At the PBEsol ΔSCF on HSE06+D3(BJ) geometries level, an added F atom (bonded to 1 Hf at 1.92 Å; 0.1 Å into the monolayer WSe2 from the interface) at a Se vacancy with added 2 F (charge -1; spin moment 1 μB; 1.3 Å into the monolayer WSe2 from the interface) in a stack of a-HfO2 on monolayer WSe2 (remark: atoms' shifts narrowly missed their lab check; one small model of the interface; the mean of any spin-split line) shows a core-level F 1s binding energy (from the valence band maximum of monolayer WSe2, calibrated to one measured line) of 683.42 eV.

According to r²SCAN ΔSCF on r²SCAN+rVV10 geometries, an F atom (bonded to Ta, and to Al of the surface; one of 3 alike) of intact adsorbed TaF5 on clean (0001) face of Al2O3 in the alpha phase (coverage 0.73 per nm²) (remark: its lab check passed, but had no case like this) has a core-level F 1s binding energy (from the vacuum level of the adsorbate-free surface, calibrated to one measured line) of 691.38 eV.

According to PBEsol ΔSCF on r²SCAN+rVV10 geometries, an F atom (in C2F3O2; bonded to C, and to Y of the surface) of the adsorbed product of the step OH* + CF3COOH → O2CCF3* + H2O on hydroxylated (111) surface of bixbyite-type Y2O3 with a bridging OH coverage of 3.1 nm⁻² (coverage 0.52 per nm²) (remark: its lab check passed, but had no case like this; the product may have lower forms) has a core-level F 1s binding energy (from the vacuum level of the adsorbate-free surface, calibrated to one measured line) of 692.86 eV.

At the RPBE ΔSCF on r²SCAN+rVV10 geometries level, an F atom (bonded to W; F-W 1.84 Å; one of 2 alike) of intact adsorbed WF6 on bare Al(111) surface (coverage 0.91 per nm²) (remark: its lab check passed, but had no case like this; partly dissociated, with a bond stretched by over 18%; at best metastable, as a reacted form is lower) shows a core-level F 1s binding energy (from the Fermi level, calibrated to one measured line) of 684.55 eV.

According to HSE06 ΔSCF on r²SCAN+rVV10 geometries, an F atom (bonded to As of the surface) of reacted XeF2 (split into Xe (with no bond to the surface), F (on Ga) and F (on As)) on pristine GaAs (110) facet (coverage 0.74 per nm²) (remark: its lab check passed, but had no case like this; other products may be lower) has a core-level F 1s binding energy (from the vacuum level of the adsorbate-free surface, calibrated to one measured line) of 689.29 eV.

According to PBEsol ΔSCF on r²SCAN+rVV10 geometries, an F atom (bonded to 3 Ta of the surface; one of 2 alike) of reacted MoF6 (split into F4Mo (on Ta) and 2 × F (on Ta)) on bare Ta(110) surface (coverage 0.81 per nm²) (remark: its lab check passed, but had no case like this; other products may be lower) has a core-level F 1s binding energy (from the Fermi level, calibrated to one measured line) of 685.36 eV.

According to HSE06 ΔSCF on r²SCAN+rVV10 geometries, an F atom (bonded to S; 2.4 Å above the adsorbate-free surface's top heavy atom; one of 2 alike) of intact adsorbed SF4 on HfO2(-111) (monoclinic, hydroxylated, 2.3 terminal OH nm⁻² + 2.3 bridging OH nm⁻²) (coverage 0.76 per nm²) (remark: its lab check passed, but had no case like this; partly dissociated, with a bond stretched by over 18%; at best metastable, as a reacted form is lower) has a core-level F 1s binding energy (from the vacuum level of the adsorbate-free surface, calibrated to one measured line) of 693.01 eV.

At the PBEsol ΔSCF on r²SCAN+rVV10 geometries level, an F atom (in C2HF3O2; bonded to C; one of 3 alike) of reacted CF3COOH (turned into C3H4F3O2 (with CH3 from the slab, on Si)) on a-SiO2 carrying 2.1 trimethylsilyloxy groups and 2.1 OH per square nanometre (coverage 0.69 per nm²) (remark: its lab check passed, but had no case like this; one small patch, and a learned potential made the glass; the surface is metastable, as it has a lower form; other products may be lower) shows a core-level F 1s binding energy (from the vacuum level of the adsorbate-free surface, calibrated to one measured line) of 692.90 eV.

At the PBEsol ΔSCF on r²SCAN+rVV10 geometries level, an F atom (bonded to Mo, and to Ga of the surface; F-Mo 2.10 Å, F-surface Ga 1.95 Å) of intact adsorbed MoF6 on pristine GaN (10-10) facet (coverage 1.01 per nm²) (remark: its lab check passed, but had no case like this) shows a core-level F 1s binding energy (from the vacuum level of the adsorbate-free surface, calibrated to one measured line) of 690.20 eV.

At the PBEsol ΔSCF on HSE06 geometries level, an added F atom (bonded to 1 Ge at 1.82 Å and 1 Hf at 2.43 Å with an angle of 156°; 0.7 Å into the amorphous HfO2 from the interface) at a Ge dangling bond (backed by three Ge) with added F (charge 0; at the interface) in a stack of HfO2 on Ge(001) (remark: atoms' shifts narrowly missed their lab check; one small model of the interface) shows a core-level F 1s binding energy (from the valence band maximum of Ge, calibrated to one measured line) of 685.06 eV.

According to PBEsol ΔSCF on r²SCAN+rVV10 geometries, a surface F atom (bonded to Al; accepting an H bond from O; 0.1 Å below the adsorbate-free surface's top heavy atom) beside intact adsorbed acetylacetone (enol) on AlN(0001), with three F for every four top Al atoms (coverage 1.00 per nm²) (remark: its lab check passed, but had no case like this; the slab has an unscreened polarization field; the slab's own field lowers the top's lines by roughly 0.55 eV against the substrate's; a bond of the surface opens) has a core-level F 1s binding energy (from the vacuum level of the adsorbate-free surface, calibrated to one measured line) of 691.48 eV.

At the r²SCAN ΔSCF on r²SCAN+rVV10 geometries level, an F atom (bonded to Ti of the surface; F-surface Ti 1.77 Å) of reacted XeF2 (split into Xe (with no bond to the surface) and 2 × F (on Ti)) on bare (101) surface of anatase TiO2 (coverage 0.86 per nm²) (remark: its lab check passed, but had no case like this; other products may be lower) shows a core-level F 1s binding energy (from the vacuum level of the adsorbate-free surface, calibrated to one measured line) of 689.29 eV.

At the HSE06 ΔSCF on r²SCAN+rVV10 geometries level, an F atom (in F5W; bonded to W; F-W 1.90 Å; one of 2 alike) of the adsorbed product of the step O-H* + WF6 → O-WF5* + HF on hydroxylated hexagonal La2O3(0001), with 10.0 OH per nm² (coverage 0.83 per nm²) (remark: its lab check passed, but had no case like this; one of several forms of this termination; the surface is metastable, as it has a lower form; the product may have lower forms; a little less sure, as it converged slowly) shows a core-level F 1s binding energy (from the vacuum level of the adsorbate-free surface, calibrated to one measured line) of 687.70 eV.

At the r²SCAN ΔSCF on r²SCAN+rVV10 geometries level, an F atom (bonded to Si, and to Ti of the surface; one of 2 alike) of intact adsorbed SiF2 on pristine TiN (100) facet (coverage 0.86 per nm²) (remark: its lab check passed, but had no case like this) shows a core-level F 1s binding energy (from the Fermi level, calibrated to one measured line) of 686.22 eV.

According to r²SCAN ΔSCF on r²SCAN+rVV10 geometries, an F atom (in F5Mo; bonded to Mo, and to Cu of the surface; F-Mo 1.94 Å, F-surface Cu 2.14 Å; one of 2 alike) of the adsorbed product of the step MoF6 → MoF5* + F* on bare Cu(111) surface (coverage 1.14 per nm²) (remark: its lab check passed, but had no case like this; may be in another magnetic state; the product may have lower forms) has a core-level F 1s binding energy (from the Fermi level, calibrated to one measured line) of 683.24 eV.

At the r²SCAN ΔSCF on HSE06 geometries level, an added F atom (bonded to 1 Al at 1.73 Å; 1.4 Å into the amorphous Al2O3 from the interface) at an O vacancy with added F (charge +1; 1.4 Å into the amorphous Al2O3 from the interface) in a stack of bixbyite-In2O3(001)/a-Al2O3 heterostructure (remark: atoms' shifts narrowly missed their lab check; one small model of the interface) shows a core-level F 1s binding energy (from the valence band maximum of bixbyite In2O3, calibrated to one measured line) of 683.47 eV.

According to PBEsol ΔSCF on r²SCAN+rVV10 geometries, an F atom (bonded to As of the surface) of reacted XeF2 (split into Xe (with no bond to the surface), F (on Ga) and F (on As)) on pristine In0.5Ga0.5As (110) facet (coverage 0.69 per nm²) (remark: its lab check passed, but had no case like this; the alloy is an ordered stand-in; other products may be lower) has a core-level F 1s binding energy (from the vacuum level of the adsorbate-free surface, calibrated to one measured line) of 689.20 eV.

At the r²SCAN ΔSCF on r²SCAN+rVV10 geometries level, an F atom (in C4F5; bonded to C; F-C 1.31 Å; one of 2 alike) of reacted hexafluorobutadiene (split into C4F5 (on Mg and O) and F (on Mg)) on pristine MgO (100) facet (coverage 0.71 per nm²) (remark: its lab check passed, but had no case like this; other products may be lower) shows a core-level F 1s binding energy (from the vacuum level of the adsorbate-free surface, calibrated to one measured line) of 693.19 eV.

At the PBEsol ΔSCF on r²SCAN+rVV10 geometries level, an F atom (bonded to Ta; F-Ta 1.85 Å) of intact adsorbed TaF5 on (OH + H)/Si(100)-(2×1) (one pair per dimer, all OH on one side of the row) (coverage 0.85 per nm²) (remark: its lab check passed, but had no case like this; the surface is metastable, as it has a lower form; less sure, as electrons probably drifted into a level that the hole pulls down) shows a core-level F 1s binding energy (from the vacuum level of the adsorbate-free surface, calibrated to one measured line) of 690.75 eV.

At the RPBE ΔSCF on r²SCAN+rVV10 geometries level, an F atom (bonded to 2 W of the surface; one of 2 alike) of reacted SF4 (split into S (on W) and 4 × F (on W)) on bare W(110) surface (coverage 0.88 per nm²) (remark: its lab check passed, but had no case like this; other products may be lower) shows a core-level F 1s binding energy (from the Fermi level, calibrated to one measured line) of 684.45 eV.

According to r²SCAN ΔSCF on r²SCAN+rVV10 geometries, an F atom (bonded to Si; one of 4 alike) of intact adsorbed SiF4 on ZnO(0001) (wurtzite, hydroxylated, 5.6 bridging OH/nm²) (coverage 0.92 per nm²) (remark: its lab check passed, but had no case like this; the slab has an unscreened polarization field; the slab's own field lowers the top's lines by roughly 0.2 eV against the substrate's; a bond of the surface opens) has a core-level F 1s binding energy (from the vacuum level of the adsorbate-free surface, calibrated to one measured line) of 690.01 eV.

According to r²SCAN ΔSCF on r²SCAN+rVV10 geometries, an F atom (bonded to 3 In of the surface) of reacted MoF6 (split into F5MoO (with O from the slab, on In) and F (on In)) on surface-fluorinated bixbyite In2O3(111) (3.4 F_br/nm²) (coverage 0.56 per nm²) (remark: its lab check passed, but had no case like this; other products may be lower) has a core-level F 1s binding energy (from the vacuum level of the adsorbate-free surface, calibrated to one measured line) of 690.24 eV.

At the r²SCAN ΔSCF on r²SCAN+rVV10 geometries level, an F atom (bonded to S, and to Zr of the surface) of intact adsorbed SF6 on hydroxylated m-ZrO2(-111) at a bridging OH coverage of 4.5 nm⁻² (coverage 0.75 per nm²) (remark: its lab check passed, but had no case like this; less sure, as electrons probably drifted into a level that the hole pulls down) shows a core-level F 1s binding energy (from the vacuum level of the adsorbate-free surface, calibrated to one measured line) of 693.72 eV.

At the r²SCAN ΔSCF level, an added F atom (bonded to 2 Hf at 2.08 Å with an angle of 142°; 2.7 Å into the monoclinic HfO2(001) from the electrode's outer plane) at F on O's site (2.7 Å into the monoclinic HfO2(001) from the electrode's outer plane) in a stack of Ti3AlC(001)/m-HfO2(001)/Ti3AlC(001) stack (remark: atoms' shifts narrowly missed their lab check; one small model of the interface; atoms move off their sites; the stack's own moments are left out; the oxide's binding energies are probably too high) shows a core-level F 1s binding energy (from the Fermi level, calibrated to one measured line) of 686.06 eV.